Computed values

r2SCAN+SOC predicts that In3BN3P in P3m1 (-1% biaxial strain in the (11-20) plane) has a calculated band gap of 0.00 eV.
HSE06 gives LaZnAl in P-6m2 a calculated band gap of 0.00 eV.